Simulation summary

r2SCAN shifted to the HSE06 gap gives Na4Sc3NpSe8 (R-3m) a computed absorption onset relative to the band gap of 0.04 eV, a direct absorption edge (α = 10 μm⁻¹) of 2.26 eV, an α_dir(589 nm) of 4.1 per μm and an ideal solar cell efficiency for a 0.5 μm thick absorber with direct absorption only of 27.7 %.
r2SCAN+rVV10 shifted to the HSE06 gap gives In2 Na2 S3 Se1 (C2) a principal refractive index at 589 nm (18° from a) of 2.21, an index of refraction for b-polarized light (589 nm) of 2.28 and a refractive index at 16° from [001] at a wavelength of 589 nm of 2.28.
DFT (r2SCAN) predicts that Ir1 La8 Rh5 (I-4) has a worst-axis ρ_0λ of 27.8 ×10⁻¹⁶ Ω m².
DFT (r2SCAN) gives Bi1 Pd9 Zn2 (P4/mmm) an electronic DOS at the Fermi energy of 0.80 per eV per atom.
r2SCAN+rVV10 gives C₄H₁₀ClN (Pnma) a density of states effective mass for electrons of 1.1 m_0, an effective DOS N_c (T = 300 K) of 2.7e+19 cm⁻³, an energy separation to the next conduction band of 0.47 eV, a hole mass of 5.2 m_0, a hole DOS mass m_dh of 8.2 m_0 and a valence band effective density of states N_v at 300 K of 5.9e+20 cm⁻³.
r2SCAN+rVV10 predicts that Y3Se4 (C2/m) has an average partial charge on yttrium by Bader partitioning of 1.87 e and an average partial charge on selenium by Bader partitioning of -1.40 e.
DFT (r2SCAN) predicts that In1 Mg3 Sr1 (P2₁/m) has an average partial charge on strontium by Bader partitioning of 1.25 e, an average partial charge on magnesium by Bader partitioning of 0.64 e and an average partial charge on indium by Bader partitioning of -3.17 e.
DFT (r2SCAN) predicts that Zr5NiAs3 (P63/mcm) has an average partial charge on zirconium by Bader partitioning of 1.25 e, an average partial charge on nickel by Bader partitioning of -1.25 e and an average partial charge on arsenic by Bader partitioning of -1.67 e.
r2SCAN+SOC predicts that C18H12ClN5 (P-1) has a hole-band spin splitting of 0.00 meV, a spin-splitting parameter α of the valence band of 0.00 eV Å, a spin-splitting energy ΔE (CB) of 0.00 meV and a spin-splitting strength α in the conduction band of 0.00 eV Å.
DFT (r2SCAN) gives Al7 Ca2 Cu2 La1 (R-3m) a shear elastic modulus of 54.6 GPa, a Young's modulus of 132 GPa, a Poisson ratio of 0.21, a calculated density of 3.83 g/cm3, a K of 75.6 GPa and an A_U of 0.06.
DFT (r2SCAN) gives Al4 Ba2 Cu1 Pd1 (Amm2) a worst-axis ρ_0λ of 27.4 ×10⁻¹⁶ Ω m².
DFT (r2SCAN) gives Ag3 Ga2 Zn2 (C2/m) a C11 of 114 GPa, a C12 of 83.8 GPa, a C13 of 77.2 GPa, a C22 of 92.2 GPa, a C23 of 66.4 GPa and a C33 of 164 GPa.
r2SCAN+rVV10 predicts that Ba2Pt4SnBi3 (P-4m2) has a reflectance trough wavelength of 740 nm and a reflectivity at the dip of 52 %.
r2SCAN+U predicts that Cl6 K1 Rb1 U1 (P-31c) has a μ_U of 1.89 μ_B.
DFT (r2SCAN) predicts that Bi1 Ca1 I1 O2 (Cmcm) has a density of states effective mass for electrons of 1.1 m_0, an effective DOS N_c (T = 300 K) of 2.9e+19 cm⁻³, an energy separation to the next conduction band of 0.50 eV, a hole mass of 1.0 m_0, a hole DOS mass m_dh of 5.7 m_0 and a valence band effective density of states N_v at 300 K of 3.4e+20 cm⁻³.
r2SCAN+U predicts that Ca2 O4 V1 (Pbam) has a C11 of 263 GPa, a C12 of 109 GPa, a C13 of 66.0 GPa, a C22 of 218 GPa, a C23 of 100 GPa and a C33 of 265 GPa.
r2SCAN+rVV10 gives Hf1 O6 Sb2 Tl2 (C2/m) a b-axis hole effective mass of 0.37 m_0, a hole eff. mass (8° from ab-plane normal) of 0.46 m_0 and a hole effective mass m_h* at 8° from [100] of 3.6 m_0.
r2SCAN+rVV10 gives C₈H₅MnO₃ (P2₁/c) an electric field gradient V_zz at Mn of 7.39 ×10²¹ V/m², a η of the EFG at Mn of 0.03, a magnitude of the Mn quadrupole coupling constant of 59.0 MHz and a highest pure quadrupole resonance frequency of manganese of 17.7 MHz.
DFT (r2SCAN) gives Al2 Ba3 Si4 (C2/m) a C46 of -6.9 GPa.
r2SCAN+U gives Ce1 Fr2 I6 Na1 (Fm-3m) a valence band edge splitting ΔE_v between spin channels of 0.55 eV and an opposite-spin CBM relative to the overall CBM of 0.91 eV.
DFT (r2SCAN) gives α-protactinium a shortest Pa–Pa distance of 3.18 Å.
hybrid DFT (HSE06) gives Cr1 H8 Mg2 Sr1 (P-3m1) a computed smallest direct band-gap energy E_g,dir of 1.53 eV.
DFT (r2SCAN) predicts that Cu1 Ta2 Te4 (Pm) has an average partial charge on copper by Bader partitioning of 0.21 e, an average partial charge on tantalum by Bader partitioning of 1.14 e and an average partial charge on tellurium by Bader partitioning of -0.62 e.
DFT (r2SCAN) gives H6 Ir1 K2 Rb1 (Fm-3m) a computed minimum direct band gap with spin-orbit coupling of 3.47 eV.